Simulation summary

Within HSE06, the (10-14) surface of NaGdSe2 in R-3m (ending in NaGdSe2 over NaGdSe2, from the bulk band edges) is found to have an electron affinity (EA) of 2.9 eV.
Within r2SCAN+rVV10, a (100)-oriented surface of tetragonal ordered Mg0.4Hg0.2Zn0.4Se in I-4m2, no. 119 (top layer Mg2HgZn2Se5, then Mg2HgZn2Se5, from the bulk band edges) is found to have an electron affinity (EA) of 4.4 eV.